DFT results

* Co-substituted Ru(10-10) (one host atom replaced in the top layer): BEEF-vdW on rescaled rev-vdW-DF2 geometries (remark: the same calculation in rev-vdW-DF2 missed its lab check on pure metals; its moment differs between functionals, so its structure may too) substitution energy E_sub (Co from FM bulk Co, Ru to bulk Ru) -0.08 eV
* substitutional Pd on the Si site 2.3 Å below the Mo/Si-terminated (110) surface of tetragonal MoSi2: BEEF-vdW on rescaled rev-vdW-DF2 geometries (remark: the same calculation in rev-vdW-DF2 missed its lab check on pure metals) formation energy of substitutional Pd on the Si site (referenced to the elemental solids) 2.23 eV, segregation energy relative to the equivalent site 4.5 Å below the surface (negative if this site is favored) -0.20 eV
* Ag substituting for one Si atom at a depth of 0.7 Å in Si/Ti-terminated TiSi(210), axes b < c < a: RPBE on rescaled rev-vdW-DF2 geometries (remark: the same calculation in rev-vdW-DF2 missed its lab check on pure metals) formation energy of substitutional Ag on the Si site (referenced to the elemental solids) 2.36 eV, segregation energy relative to the equivalent site 5.0 Å below the surface (negative if this site is favored) -0.10 eV
* Sc_Rh substitutional defect 3.3 Å beneath the Si-terminated MnP-type RhSi(011) surface, axes b < a < c: RPBE on rescaled rev-vdW-DF2 geometries (remark: the same calculation in rev-vdW-DF2 missed its lab check on pure metals) formation energy of substitutional Sc on the Rh site (referenced to the elemental solids) 0.97 eV
* one antimony atom incorporated on the scandium sublattice in the outermost plane of the scandium-terminated (010) face of ScSi, axes c < a < b, Sb relaxes off the site: BEEF-vdW on rescaled rev-vdW-DF2 geometries (remark: the same calculation in rev-vdW-DF2 missed its lab check on pure metals; metastable, as the impurity lies lower away from the site) substitution energy E_sub with SbH3 gas minus 3/2 H2 as the Sb reservoir and solid Sc as the Sc reservoir 0.60 eV, segregation energy relative to the equivalent site 4.8 Å below the surface (negative if this site is favored) -1.37 eV
* Mg substituting for one Co atom at a depth of 1.9 Å in Co/Si-terminated CoSi2(110), Mg relaxes off the site: rev-vdW-DF2 (remark: this method missed its lab check on pure metals; a host atom moved far off its site; metastable, as the impurity lies over 1 eV lower away from the site) incorporation energy of Mg in place of Co with respect to crystalline Mg and ferromagnetic crystalline Co 2.07 eV, segregation energy relative to the equivalent site 3.8 Å below the surface (negative if this site is favored) -1.11 eV
* Ag in place of one Mo atom 2.5 Å below the Mo(111) surface: r²SCAN+rVV10 on rescaled rev-vdW-DF2 geometries (remark: the same calculation in rev-vdW-DF2 missed its lab check on pure metals) formation energy of substitutional Ag on the Mo site (referenced to the elemental solids) 2.39 eV, segregation energy relative to the equivalent site 5.2 Å below the surface (negative if this site is favored) 0.04 eV
* one iridium atom incorporated on the aluminum sublattice in the outermost plane of the aluminum-terminated (100) face of NiAl: RPBE on rescaled rev-vdW-DF2 geometries (remark: the same calculation in rev-vdW-DF2 missed its lab check on pure metals; the clean slab may be magnetic) formation energy of substitutional Ir on the Al site (referenced to the elemental solids) -0.08 eV